Simulation summary

r²SCAN+rVV10 predicts that the reaction P-O + H2S → P-SH + H-O of one molecule with one P-O bond in BPSG with an atomic ratio B:P:Si = 3:2:14 (modeled as Si28B6P4O75) (single P–O bond (1.58 Å) selected for a low-lying transition state, with the P under attack coordinated by 4 O and the leaving O coordinated by 1 P + 1 Si, angle to the bond 131°, reactant complex (molecule adjacent, unreacted)) (remark: the glass is a bond-switching model) has a q_Bader(attacked P) of 3.77 e, a Bader effective charge of the departing O atom of -1.60 e, a Bader effective charge of the S atom originating from the molecule of 0.09 e and an atoms-in-molecules (AIM) net charge of the transferred hydrogen of -0.01 e.